1. Al9O (P3m1, #156): r2SCAN+rVV10 calculated band gap 0.00 eV
2. ScPd7 (Cmmm, #65): r2SCAN calculated band gap 0.00 eV
3. RbY3(CN2)5 (C2/c, #15): HSE06 calculated band gap 4.40 eV
4. LiGaSe2 (P2/m, #10): G0W0 with spin-orbit coupling calculated band gap 2.81 eV [measured: LiGaSe2 (Pna21): band gap 3.65 eV (single crystal, 298 K)]
5. Sr3LuScO6 (Cmcm, #63): HSE06 calculated band gap 4.33 eV
6. CaCr2O4 (Cmcm): HSE06 calculated band gap 3.89 eV
7. Mo3(P2O7)2 (P-1, #2): r2SCAN+U calculated band gap 3.39 eV
8. Hf2ZrO6 (P21/c): HSE06 calculated band gap 5.45 eV
9. Pb2Gd2O7 (Fd-3m): HSE06 calculated band gap 2.26 eV
10. Rb2Mg2BrCl5 (P4/mmm): HSE06 calculated band gap 4.67 eV
11. NaHf4N5 (R-3m, #166): HSE06 calculated band gap 0.00 eV
12. PbAl2O4 (Amm2, #38): r2SCAN calculated band gap 3.72 eV